Calculated properties

With r²SCAN, we obtain for Co substituting for Ir at the Σ3 (111)[1-10] symmetric tilt grain boundary in CsCl-type IrAl (most stable site, one solute atom per 0.62 nm²) a shortest Co-Ir distance from the solute of 2.43 Å, a shortest Co-Al distance from the solute of 2.48 Å, a Bader charge of the Co solute of -0.89 e, a Hirshfeld magnetic moment of the Co solute of 1.52 μB and a Voronoi volume of the Co solute of 13.9 Å³.